Formula, Space group, Functional, Remark, Energy of mixing from MgZn4S3Se2 and MgHg4S3Se2 in the I-4m2 structure [meV/atom]
Mg2ZnHg7S6Se4, C2, revPBE0, doubtful: it includes the strain energy of another functional's geometry, 1.049